Calculated properties

rhombohedral CsN3S3 in R3m, #160 / r²SCAN / V/N: 26 Å3/atom